Task: estimate the harmonic transition-state theory on RPBE//rev-vdW-DF2 result for CH2CHC* → CHCHC* + H* on η2-CuAl(001) (Al/Cu-terminated, axis convention b < c < a).
Answer: lg(k_fwd/s⁻¹) at 200 °C -1.2, lg(k_fwd/s⁻¹) at 300 °C 1.3, lg(k_fwd/s⁻¹) at 400 °C 3.1 and log10 of the reverse rate constant in s⁻¹ at 300 °C, per site at unit coverages 5.3

Q: What does harmonic transition-state theory on optB88-vdW//rev-vdW-DF2 give for the reaction Al(CH3CH(CH2)CH3)(acac)* → Al(CH3CH(CH2)CH3)* + acac* on Al/Ru-terminated RuAl(110) (acac: acetylacetonate) (remark: the same calculation in rev-vdW-DF2 missed its lab check on barriers; DFT didn't follow the whole path)?
A: The lg(k_fwd/s⁻¹) at 200 °C is 5.0, the lg(k_fwd/s⁻¹) at 300 °C is 6.6, the lg(k_fwd/s⁻¹) at 400 °C is 7.8 and the log10 of the reverse rate constant in s⁻¹ at 300 °C, per site at unit coverages is 11.3.

Q: What does harmonic transition-state theory on optB88-vdW//rev-vdW-DF2 give for AlCl3* dissociation to AlCl2* and Cl* on the Al/Co-terminated CoAl(110) surface at a preadsorbed PF3 coverage of 3.3 nm⁻² (0.91 nm² cell) (remark: the same calculation in rev-vdW-DF2 missed its lab check on clean surfaces' barriers; may be too fast, as any rise to the separated fragments isn't counted; further bonds break past the saddle)?
A: The lg(k_fwd/s⁻¹) at 200 °C is 8.9, the lg(k_fwd/s⁻¹) at 300 °C is 9.6, the lg(k_fwd/s⁻¹) at 400 °C is 10.1 and the log₁₀ of the reaction probability per gas-surface collision at 300 °C, without blocking by the layer is 0.0.

Q: What does harmonic transition-state theory on rev-vdW-DF2 give for the reaction AlCpCl* → Al(Cp)* + Cl* on Al-terminated NiAl(100) (remark: this method missed its lab check on barriers; an adsorbate's ring lies on the surface, and has nearly left its metal)?
A: The lg(k_fwd/s⁻¹) at 200 °C is 8.6, the lg(k_fwd/s⁻¹) at 300 °C is 9.3, the lg(k_fwd/s⁻¹) at 400 °C is 9.9 and the log10 of the reverse rate constant in s⁻¹ at 300 °C, per site at unit coverages is 8.0.

Task: estimate the harmonic transition-state theory on r2SCAN+rVV10//rev-vdW-DF2 result for the reaction Al(N(CH3)2)(Cp)* → Al(Cp)* + N(CH3)2* on Al/Cu-terminated θ-CuAl2(101) (remark: the same calculation in rev-vdW-DF2 missed its lab check on barriers).
Answer: lg(k_fwd/s⁻¹) at 200 °C 9.0, lg(k_fwd/s⁻¹) at 300 °C 9.7, lg(k_fwd/s⁻¹) at 400 °C 10.2 and log10 of the reverse rate constant in s⁻¹ at 300 °C, per site at unit coverages 9.9

Q: What does harmonic transition-state theory on RPBE//rev-vdW-DF2 give for the reaction BHI2* → BHI* + I* on Mo(110) (remark: no saddle, as the path falls straight to the products; further bonds break past the saddle)?
A: The lg(k_fwd/s⁻¹) at 200 °C is 11.5, the lg(k_fwd/s⁻¹) at 300 °C is 11.6, the lg(k_fwd/s⁻¹) at 400 °C is 11.8, the log10 of the reverse rate constant in s⁻¹ at 300 °C, per site at unit coverages is -16.2 and the base-10 logarithm of the reactive sticking coefficient at 300 °C is -2.7.

Task: estimate the harmonic transition-state theory on r2SCAN+rVV10//rev-vdW-DF2 result for *CH3CH2C → *CH3CHC + *H over Ir(100) (remark: the same calculation in rev-vdW-DF2 missed its lab check on barriers).
Answer: lg(k_fwd/s⁻¹) at 200 °C 7.0, lg(k_fwd/s⁻¹) at 300 °C 8.1, lg(k_fwd/s⁻¹) at 400 °C 8.8 and log10 of the reverse rate constant in s⁻¹ at 300 °C, per site at unit coverages 6.1

Task: estimate the harmonic transition-state theory on optB88-vdW//rev-vdW-DF2 result for the reaction HCOOH* → HCOO* + H* on Ru(0001) precovered with 2.9 TMM per nm² (1.02 nm² cell, tmm: trimethylenemethane) (remark: the same calculation in rev-vdW-DF2 missed its lab check on clean surfaces' barriers; the barrier may be too high, as the path starts above the reactants' lowest state).
Answer: lg(k_fwd/s⁻¹) at 200 °C 10.0, lg(k_fwd/s⁻¹) at 300 °C 10.6, lg(k_fwd/s⁻¹) at 400 °C 11.1 and log10 of the reverse rate constant in s⁻¹ at 300 °C, per site at unit coverages 1.8